First-principles data

| Formula | Symmetry | Functional | Remark | Result |
|---|---|---|---|---|
| Ba3LaYS6 | R-3c | r2SCAN+rVV10 | - | average QTAIM atomic volume of Ba 27.1 Å^3; average QTAIM atomic volume of La 22.6 Å^3; average QTAIM atomic volume of Y 13.8 Å^3; average QTAIM atomic volume of S 32.4 Å^3 |
| Ti5ZnAl2 intermetallic | No. 139 | r2SCAN | - | magnetization M 0.10 Bohr magnetons per atom |
| AgFeC2O6 | No. 148 | r2SCAN+U | - | energy offset ΔE to the next same-spin valence band 0.00 eV |
| K2TlLaO4 | P2/m | r2SCAN | - | shortest Tl–O bond length 2.37 angstrom; shortest La–O bond length 2.42 angstrom; shortest K–O bond length 2.73 angstrom |
| YNiZn intermetallic | No. 62 | r2SCAN | - | atomic volume 17.6 A^3/atom |
| Ag2SiF8 | No. 12 | r2SCAN | - | stiffness coefficient c44 4.6 GPa; stiffness coefficient c55 7.8 GPa; stiffness coefficient c66 8.5 GPa; stiffness coefficient c15 -9.9 GPa; stiffness coefficient c25 -2.7 GPa; stiffness coefficient c35 -5.8 GPa |
| lead erbium indium chloride (PbErInCl6) | No. 163 | r2SCAN+rVV10 shifted to the HSE06 gap | 4f levels left out | direct absorption onset at α = 1 μm⁻¹ 4.36 eV; computed excess of the optical onset over the energy gap 0.06 eV; direct absorption onset at α = 10 μm⁻¹ 4.58 eV; α_dir(589 nm) 0.00 per μm; ideal PCE at 0.5 μm absorber thickness (direct transitions only) 0.0 % |
| ScAuSi | Pnma | r2SCAN | - | V_zz(Sc) -1.07 ×10²¹ V/m²; EFG asymmetry parameter η at the Sc site 0.64; unsigned quadrupole coupling constant (QCC) of Sc 5.69 MHz; highest-frequency Sc NQR line 1.17 MHz; V_zz(Si) 2.89 ×10²¹ V/m²; EFG asymmetry parameter η at the Si site 0.52 |
| CdNa2Ge2Se6 | No. 9 | r2SCAN+rVV10 | - | E_hull 5 meV atom⁻¹; cohesive energy 3.24 eV/atom; ρ 4.32 g/cm³ |
| niobium iridium boride (Nb2IrB2) | No. 127 | r2SCAN | - | bare plasma frequency ω_pl 3.53 eV; square root of the mean-square Fermi velocity 2.92 ×10⁵ m/s; ρλ 13.0 ×10⁻¹⁶ Ω m²; smallest principal plasma frequency 3.49 eV; highest plasma frequency ω_p in any direction 3.62 eV; product of bulk resistivity and mean free path (ρ_0λ) along the optimal axis 12.1 ×10⁻¹⁶ Ω m² |
| TiFeCoNi intermetallic | No. 47 | r2SCAN | - | magnetization M 0.70 Bohr magnetons per atom |
| spinel MgYb2S4 | - | r2SCAN | - | V_zz(Mg) -0.009 ×10²¹ V/m²; EFG asymmetry parameter η at the Mg site 0.17; unsigned quadrupole coupling constant (QCC) of Mg 0.045 MHz; highest-frequency Mg NQR line 0.013 MHz; V_zz(S) 1.23 ×10²¹ V/m²; EFG asymmetry parameter η at the S site 0.24 |
| thorium gold silicide (ThAuSi) | No. 187 | r2SCAN | - | n(Si 3p) per atom summed over filled states 3.1; silicon 3p band centre (filled states only, Fermi level at zero) -2.93 eV |
| CoNiRh | Imm2 | r2SCAN | - | average interband dielectric loss factor ε″ over the 800–2500 nm band 60 |
| potassium lithium neptunium chloride (KLiNp2Cl8) | No. 2 | r2SCAN+U | - | magnetization M 0.67 Bohr magnetons per atom |
| Sr3Ag2 | R-3 | r2SCAN | - | strontium 4d density of states at the Fermi energy per eV per strontium atom 0.66; silver 4d density of states at the Fermi energy per eV per silver atom 0.025 |
| Sc2Ni2Ga | Cmmm | r2SCAN | - | spectral width of the hyperbolic regime 0.00 eV; average interband dielectric loss factor ε″ over the 800–2500 nm band 34 |
| NaSeF5 | No. 62 | r2SCAN | - | mean net atomic charge of Na from Bader analysis 0.92 e; mean net atomic charge of Se from Bader analysis 2.44 e; mean net atomic charge of F from Bader analysis -0.67 e |
| lanthanum chromium arsenide (LaCrAs2) | No. 166 | HSE06 | - | computed energy band gap 0.00 eV |
| barium scandium niobium oxide (Ba3Sc2NbO9) | No. 164 | r2SCAN | - | computed energy band gap 0.00 eV |
| magnesium niobium oxide (Mg3Nb2O8) | No. 64 | r2SCAN | - | K/G 1.82; P-wave velocity V_P 6.81 km/s; v_t 3.83 km/s; v_m 4.26 km/s; Debye characteristic temperature 555 K; κ_min 1.5 W/(m K) |
| Pd9AuIn2 intermetallic | No. 123 | r2SCAN | - | real dielectric function ε_1(633 nm) -9.3; imaginary part of the dielectric function at 633 nm 17 |
| rubidium lithium thallium selenide (RbLiTlSe2) | No. 12 | r2SCAN+rVV10 | - | g(E_F) 0.096 per eV per atom |
| Ti4In3 intermetallic | No. 191 | r2SCAN | - | n(Ti 3d) per atom summed over filled states 2.9; titanium 3d band centre (filled states only, Fermi level at zero) -1.08 eV; n(In 5s) per atom summed over filled states 1.0; indium 5s band centre (filled states only, Fermi level at zero) -6.51 eV; n(In 5p) per atom summed over filled states 2.6; indium 5p band centre (filled states only, Fermi level at zero) -3.32 eV |